Simulation summary

Compound & Space group & System & Theory & Remark & Result \\
\hline
the reaction CH3OH* → CH3* + OH* on Ru(0001) precovered with 5.9 C2H5 per nm² & - & 1.02 nm² cell & r2SCAN+rVV10//rev-vdW-DF2 & the same calculation in rev-vdW-DF2 missed its lab check on clean surfaces' barriers; the program warned about an electronic state; a lower path, on which other bonds change too, may exist; it binds differently on the clean surface & transition-state energy relative to that on the clean surface, both referenced to the gas phase 0.92 eV \\
HfSiO4 & I41/amd & Al on Si's site next to N on O's site, charge +3, C1 symmetry, atom: the defect's N, with 1 O as neighbours & r²SCAN & - & on-site force constant along the stiffest axis (all other atoms fixed) 90.9 eV/Å²; intermediate principal value of the onsite force-constant tensor Φ$_{ii}$ (all other atoms clamped) 3.77 eV/Å²; on-site force constant along the softest direction (all other atoms fixed) 2.27 eV/Å² \\
non-crystalline Ga-Zn oxide of metal composition Ga:Zn = 2:1 & - & O atom (of a hydroxyl; neighbours Ga at 1.94 Å (which has 4 O), Zn at 2.11 Å (4 O), Zn at 2.14 Å (4 O); H at 0.974 Å; 0.97 Å from the defect) at interstitial H (charge +1; as a hydroxyl; nearest metals Ga at 2.4 Å, Zn at 2.5 Å, Zn at 2.6 Å, Ga at 2.8 Å and Ga at 3.1 Å) & LAK on r2SCAN geometries & such values missed their lab check; a learned potential made the glass & ¹⁷O QCC (C_Q) -5.59 MHz; EFG asymmetry parameter η 0.44 \\
hydrolysis of the Ga–O bond in the Ga$_{2}$O$_{3}$ cluster model GaF$_{2}$(H$_{2}$O)-OGa(OH)$_{2}$(H$_{2}$O) by H2O in aqueous solution & - & pure-water hydrolysis, 3 explicit water molecules added & ωB97M-V/SMD//B3LYP-D4 & this method missed its lab check; includes the metal's uptake of water; the metal may hold too few waters; forms with a further bridge, which can be much lower, were left out & electronic energy of the post-reaction complex with respect to the separated reactants -83.5 kJ mol⁻¹ \\